{"compound": "CoNi3", "space_group": "Imm2", "method": "PET-OMat-S (machine-learned potential)", "remark": "without LO-TO splitting", "highest zone-center phonon frequency [cm⁻¹]": 292}
{"compound": "NbPd4", "space_group": "I4/m", "method": "DFT-PBEsol", "remark": "without LO-TO splitting", "highest zone-center phonon frequency [cm⁻¹]": 202}
{"compound": "Al5P2As2Sb", "space_group": "Cm", "method": "DFT-PBEsol", "remark": "without LO-TO splitting", "highest zone-center phonon frequency [cm⁻¹]": 420}
{"compound": "Zr2VSe6", "space_group": "R-3", "method": "rVV10", "remark": "without LO-TO splitting", "highest zone-center phonon frequency [cm⁻¹]": 245}